Formula  Space group  Case  Method  Remark  Result
PtSb  P6₃/mmc, #194  under 7.5 GPa pressure  PW91  -  DOS near E_F (about ±0.2 eV) 0.395 states/eV per atom; Fermi-surface average of v_F 7.865 10⁵ m/s
HfZrN₂  P-6m2, #187  -  LDA+SOC  -  DOS near E_F (about ±0.2 eV) 0.260 states/eV per atom
HfV3N4  Cmmm  -  GGA-PBE  doubtful  DOS near E_F (about ±0.2 eV) 0.650 states/eV per atom; spin polarization ratio near the Fermi energy 33.87 %; largest atomic spin magnetic moment 0.884 μB
SnCd₃Se₂Te₂  Pm, #6  -  DFT-LDA  doubtful  DOS near E_F (about ±0.2 eV) 0.239 states/eV per atom
1T-HfTe₂  P-3m1, #164  -  r2SCAN+D3(BJ)  -  DOS near E_F (about ±0.2 eV) 0.158 states/eV per atom; Fermi-surface average of v_F 3.666 10⁵ m/s
LiTi₃Se₆  P-3m1, #164  +2.4% equibiaxial strain in (0001)  DFT-LDA  -  DOS near E_F (about ±0.2 eV) 0.492 states/eV per atom
Hf₄ZrC₅  R-3m, #166  +2% equibiaxial strain in (0001)  GGA-PBEsol  -  DOS near E_F (about ±0.2 eV) 0.147 states/eV per atom
TaCuBr2F  P2/m  on the lattice of VCuBr2F  r²SCAN  doubtful: a missing or small moment may come from starting with too little spin, or none  DOS near E_F (about ±0.2 eV) 0.873 states/eV per atom
WAsBi  Pmn2₁, #31  constrained to the WSbBi lattice  GGA-PBEsol  doubtful: the cells may differ in a second way, such as a distortion that only some of them made, so their differences needn't come from the stated change  DOS near E_F (about ±0.2 eV) 0.471 states/eV per atom
Ta₂WCN₂  Amm2, #38  [010] axis strained by +3%, remaining dimensions unchanged  r2SCAN+rVV10  -  DOS near E_F (about ±0.2 eV) 0.134 states/eV per atom; strain energy per atom 17.29 meV atom⁻¹; applied uniaxial stress (σ > 0 for tension) 16.15 GPa
CuGaOSe  R3m, #160  under 3 GPa pressure  r²SCAN  -  DOS near E_F (about ±0.2 eV) 0.352 states/eV per atom; Fermi-surface average of v_F 3.149 10⁵ m/s
BaSrV₂O₆  P-6m2, #187  constrained to the BaSrMn₂O₆ lattice  GGA-PBE  -  DOS near E_F (about ±0.2 eV) 0.467 states/eV per atom; spin polarization ratio near the Fermi energy 80.92 %; largest atomic spin magnetic moment 0.413 μB
α-Ga  -  -  GGA-PBEsol  -  DOS near E_F (about ±0.2 eV) 0.215 states/eV per atom
Nb₆PtAu  Pm-3, #200  -0.8% equibiaxial strain in (001)  r²SCAN  -  DOS near E_F (about ±0.2 eV) 1.141 states/eV per atom; strain energy per atom 3.456 meV atom⁻¹; half-trace of the in-plane stress tensor (compression negative) -3.662 GPa
WMo  Ama2  +2.4% biaxial strain in the (010) plane  GGA-PBEsol  -  DOS near E_F (about ±0.2 eV) 0.529 states/eV per atom; strain energy per atom 24.66 meV atom⁻¹; half-trace of the in-plane stress tensor (compression negative) 10.31 GPa
Pt₂Ni₂Ga₃Al₃  Pm, #6  +1.5% equibiaxial strain in (001)  r²SCAN  -  DOS near E_F (about ±0.2 eV) 0.211 states/eV per atom